According to transition-state theory on ωB97M-V//r2SCAN+rVV10, the reaction O-H* + SiH3Me → O-SiH2Me* + H2 (SiH3Me = methylsilane) on amorphous SiO₂ with 4.1 OH/nm² (A = 1.45 nm², P = 10 Pa) (remark: r2SCAN+rVV10 missed its lab check on sticking probabilities; one patch of a glass that a learned potential made; the slab has a lower form) has a log10(r_net / s⁻¹) per site at 150 °C, competing reactions neglected of -13.8, a log10(r_net / s⁻¹) per site at 250 °C, competing reactions neglected of -11.2, a log10(r_net / s⁻¹) per site at 350 °C, competing reactions neglected of -9.3 and a log10(r_net / s⁻¹) per site at 450 °C, competing reactions neglected of -8.0.
At the r2SCAN ΔSCF on r2SCAN+rVV10 geometries level, a W atom (in F5W; bonded to 5 F, and to 2 O of the surface) of the adsorbed product of the step O-H* + WF6 → O-WF5* + HF on amorphous InGaZnO₄ with 6.9 OH groups/nm² (surface concentration Γ = 0.86 nm⁻²) (remark: its lab check passed, but had no case like this; one small patch, and a learned potential made the glass; the surface is metastable, as it has a lower form; its calibration, in a metal, may not carry over; the product may have lower forms; less sure, as electrons probably drifted into a level that the hole pulls down; functionals disagree widely; less sure for a transition metal in a compound) shows a W 4f7/2 BE (vs. E_vac of the adsorbate-free surface, one-point calibration to experiment) of 41.98 eV.
At the r²SCAN level, an In atom (neighbours O at 2.04, 2.10, 2.13 and 2.25 Å; nearest metal In at 3.13 Å; 3.85 Å from the defect) at an O vacancy (charge +2; the missing O was bonded to 4 In; nearest metals In at 2.1 Å, In at 2.2 Å, In at 2.3 Å, In at 2.7 Å and In at 3.5 Å) in glassy In₂O₃ (remark: such values missed their lab check, which had only other elements; a learned potential made the glass; the structure isn't a minimum in HSE06; includes a lasting rearrangement of the glass) shows a nuclear quadrupole interaction constant C_Q(¹¹⁵In) of -365 MHz and a quadrupole asymmetry parameter η of 0.77.
At the PBEsol on r2SCAN+rVV10 geometries level, Ruddlesden-Popper Ba2SnO4 (stress-free, space group I4/mmm, the ideal Ruddlesden-Popper cell's axes a ≤ b) (remark: this method missed its lab check) shows an aa component of the electronic dielectric tensor of 4.35, a high-frequency dielectric constant along b of 4.35 and an ε^∞_cc of 4.47.
At the HSE06 band edges on the r2SCAN+rVV10 line-up level, (0001)-oriented wurtzite-type AlN between Mo-terminated MoN(0001) electrodes at zero bias (single-domain film of 8 cation layers, abrupt interfaces, NiAs-type MoN coherently strained to the film) (remark: this method missed its lab check) shows an electron barrier height for polarization directed away from the interface of 2.56 eV, an EC − EF at the interface that the polarisation points towards of 3.20 eV, a hole barrier Φh at the interface with negative bound polarization charge of 3.13 eV and a Schottky barrier for holes ΦBp (P toward the contact) of 2.48 eV.
According to r2SCAN with HSE06 band edges, a N interstitial defect in monoclinic gallia (remark: a lower state may be missing; such peaks were too low in GaN) has a PL peak position for radiative hole capture by the 0 charge state of 1.01 eV.
At the r²SCAN level, P21/c ZrO₂ co-doped with 6.25% La and 6.25% Ga on the cation sublattice, charge-compensated by vacancies on 3.12% of O sites (zero external stress, random alloy modelled by one Zr₂₈La₂Ga₂O₆₂ SQS) (remark: not checked against measurements; the polar phase is strongly distorted) shows a ΔE relative to the polar Pca2_1 phase of -22.6 meV per formula unit.
According to transition-state theory on rev-vdW-DF2//r2SCAN+rVV10, MoO2Cl2 adsorbed on a full inhibitor layer of (diethylamino)trimethylsilane (bound by SiMe3(NEt2) → C4H10N* + SiC3H9*; 1.3 per nm²) on clean Mo(110) surface (A = 1.54 nm², P = 10 Pa) (remark: not checked against measurements; with estimated vibrations) has a log10 θeq of the intact molecule at 400 °C, neglecting reactions of -7.4.
According to r2SCAN+rVV10, the reaction Si-O + HF → Si-F + H-O of one molecule with one Si-O bond in amorphous SiO_x (x = 1.75) in a supercell of composition Si₄₀O₇₀ (at one 1.63 Å bond picked for a low product, with the attacked Si bonded to 4 O, and the leaving O to 2 Si at an angle of 139° to the bond, before the molecule comes) (remark: the glass is a bond-switching model) has an atoms-in-molecules (AIM) charge on the Si undergoing attack of 3.26 e and a Bader charge q(O) of the leaving atom of -1.63 e.
At the LAK on r2SCAN geometries level, an O atom (bonded to 3 Ga; 3.75 Å from the defect) at interstitial H (charge +1; as a hydroxyl; nearest metals Ga at 2.3 Å, Ga at 2.4 Å, Ga at 2.5 Å, Ga at 2.8 Å and Ga at 3.4 Å) in a-In-Ga-O (cation ratio In:Ga = 1:5) (remark: such values missed their lab check; a learned potential made the glass; includes a lasting rearrangement of the glass) shows a ¹⁷O C_Q of 5.77 MHz.
At the RPBE//rev-vdW-DF2 level, CH₂C(O)CHC(CH)O adsorbed on the Ru(0001) surface precovered with 3.9 × 10^14 O atoms/cm² (simulation cell of 1.02 nm² in the surface plane) (remark: the same calculation in rev-vdW-DF2 missed its lab check on clean surfaces) shows a formation energy E_f with respect to gaseous CH₄, H₂O and H₂ of 8.24 eV and a ΔE_ads relative to the clean surface (positive = weaker adsorption) of 0.85 eV.
According to r2SCAN+rVV10, bismuth-doped ZrO₂ in the polar Pca2_1 phase, Bi on 12.5% of cation sites with compensating V_O on 3.12% of O sites (zero stress, single Zr₂₈Bi₄O₆₂ SQS, homogeneous polarization switching via Pbcm, O ions crossing the cation planes) has a mean anion–cation relative displacement of 0.769 angstrom and an effective anion charge averaged over the switching path of -2.07 e.
At the transition-state theory on optB88-vdW//r2SCAN+rVV10 level, the reaction RuCpEt(CO)2 → Ru(C5H5)Et(CO)* + CO (RuCpEt(CO)2 = dicarbonyl(cyclopentadienyl)(ethyl)ruthenium) at a full inhibitor layer of acetic acid (bound by AcOH + NH2* → C2H3O2* + NH3; 4.3 per nm²) on a-Si₃N₄ with 4.3 NH₂/nm² and 4.3 NH/nm² (A = 1.16 nm², P = 10 Pa) (remark: not checked against measurements; a higher saddle may lie on the way; its edge-sharing tetrahedra may be unusually reactive; no saddle was found; one patch of a glass that a learned potential made; the products lie above the transition state; the slab has a lower form; with estimated vibrations) shows a log10(r_net / s⁻¹) per site at 150 °C, competing reactions neglected of -27.2, a log10(r_net / s⁻¹) per site at 250 °C, competing reactions neglected of -22.4 and a log10(r_net / s⁻¹) per site at 350 °C, competing reactions neglected of -19.2.
At the transition-state theory on HSE06-D3(BJ)//r2SCAN+rVV10 level, the etch step (*Si)2(*SiCl)Si• + CF4(g) → (*Si)2(*SiCl)SiF + CF3(g) (the dangling bond taking F from CF4) on (2×1)-reconstructed Si(100) surface with each dimer atom capped by a single Cl (periodic slab with a lateral area of 1.18 nm²) (remark: this method missed its lab check on barriers; semilocal DFT tends to lower or remove radicals' barriers) shows a log10 of the elementary-step rate per free surface site in s⁻¹ from the gas at p = 1 Torr and T = 25 °C of -18.8, a log10 of the elementary-step rate per free surface site in s⁻¹ from the gas at p = 1 Torr and T = 250 °C of -9.2, a log10 of the elementary-step rate per free surface site in s⁻¹ from the gas at p = 1 Torr and T = 600 °C of -3.8 and a log10 of the forward rate constant (s⁻¹) at 25 °C, starting from the adsorbed reactant of -10.5.
According to scalar-relativistic r2SCAN, the vanadium–rhodium neutral-atom pair in isolation (lowest electronic state found, unrestricted calculation) has a spin-squared expectation value ⟨S²⟩ at 0.6 Å of 6.01, a spin-squared expectation value ⟨S²⟩ at 0.7 Å of 2.03, a spin-squared expectation value ⟨S²⟩ at 0.8 Å of 2.04, a spin-squared expectation value ⟨S²⟩ at 0.9 Å of 2.05, a spin-squared expectation value ⟨S²⟩ at 1 Å of 2.03 and a spin-squared expectation value ⟨S²⟩ at 1.1 Å of 2.04.
According to RPBE + dilute-defect thermodynamics with r2SCAN vibrations, interstitial Cu in CuAl (C2/m) (in an open site, not as a dumbbell, lowest such form found, cell with β = 125°) (remark: not checked against measurements) has a log10 of the equilibrium defect concentration per lattice site at 400 °C in the stoichiometric crystal of -3.4, a log10 ceq (per lattice site) at 400 °C, Al-rich by 0.2 at.% of -3.7 and a log10 ceq (per lattice site) at 400 °C, Cu-rich by 0.2 at.% of -3.1.
According to r2SCAN+rVV10//rev-vdW-DF2, the reaction 2 CuAl2(s) + Al(CH3)2Cl(g) → 2/3 Al4C3(s) + 1/3 AlCl3(s) + 2 CuAl(s) + 3 H2(g) (remark: this method missed its lab check, putting depositions too far uphill) has a ZPE-uncorrected reaction energy (electronic energies only) of -0.48 eV, a reaction free energy at 200 °C with each gas at 1 bar of -1.47 eV, a reaction free energy at 300 °C with each gas at 1 bar of -1.56 eV and a reaction free energy at 400 °C with each gas at 1 bar of -1.67 eV.
According to r2SCAN+rVV10 on rescaled PBEsol geometries, the {100}-microfaceted close-packed step (A step) on the (111) surface of cobalt disilicide (CoSi₂) (fluorite phase, stoichiometric monolayer step from vicinal (223), unreconstructed 15.2 Å terraces topped by an intact Si-Co-Si triple layer, edge termination ranked second in stability by PBEsol at the middle of the chemical potential range, its most undercoordinated atom Si with 5 neighbors) (remark: such dipoles came out smaller than the few measured ones) has a step dipole moment per repeat unit (positive when it reduces the work function) of 0.360 D.
According to PBEsol + transition-state theory with r2SCAN vibrations, interstitial Si in Ni2Si (Pnma) (remark: the same calculation in r2SCAN missed its lab check on diffusion in compounds; its lowest form is Si on Ni's site plus Ni interstitial) has a log10 Dd ∥ c (defect diffusivity in cm²/s, T = 300 °C) of -9.2.
At the HSE level, a H interstitial defect adjacent to a N interstitial defect in monoclinic hafnium dioxide (P2₁/c, #14) (spin-polarized, total moment 1 μB at charge state +1 and 0 μB at charge state 0, not the lowest-energy structure but a metastable one at charge state +1) (remark: one charge is never the lowest (negative U); such values missed their lab check) shows a PL band width W(0 K) for electron capture by the +1 state of 0.53 eV.
At the HSE06 (partly with r2SCAN force constants) + T-matrix and Boltzmann transport level, Cd substituting for Mg in magnesium monoxide (MgO) (Fm3̄m, #225) (charge q = 0, n_def = 1×10²⁰ cm⁻³) (remark: the same calculation in r2SCAN missed its lab check) shows a ⟨τph-def⁻¹⟩ at 2 THz (mass difference only) of 1.9 ns⁻¹, a ⟨τph-def⁻¹⟩ at 3 THz (mass difference only) of 23 ns⁻¹, a ⟨τph-def⁻¹⟩ at 4 THz (mass difference only) of 300 ns⁻¹, a ⟨τph-def⁻¹⟩ at 6 THz (mass difference only) of 75 ns⁻¹, a ⟨τph-def⁻¹⟩ at 8 THz (mass difference only) of 29 ns⁻¹ and a ⟨τph-def⁻¹⟩ at 12 THz (mass difference only) of 21 ns⁻¹.
At the PBE0-D3(BJ)//ωB97X-D3(BJ) level, the gas-phase dissociative electron attachment e⁻ + Pt(C2H4)(CO)2 → Pt(CO)2⁻ + C2H4 (remark: not checked against measurements) shows a thermochemical threshold at 0 K of 0.16 eV.
At the HSE level, a Si₂Ge≡Si• centre near the HfO₂/SiO₂/Si₀.₇₅Ge₀.₂₅(001) interface, Si₀.₇₅Ge₀.₂₅ pseudomorphically strained to Si (0.4 Å into the Si0.75Ge0.25 from interface 1, the upper (001) face of Si0.75Ge0.25 against SiO2, total charge +1, reaction: Si-H → bare Si + H in a nearby bond) (remark: one path at one site in one model; the products have a lower arrangement; this method missed its lab check) shows a reverse energy barrier of 0.58 eV.
According to CCSD(T)//ωB97X-D3(BJ), the production of NSi₂H₆⁻ plus BCl₂ by dissociative attachment of a free electron to vapor-phase BCl₂(NSi₂H₆) (remark: not checked against measurements) has a thermochemical threshold at 0 K of 2.84 eV.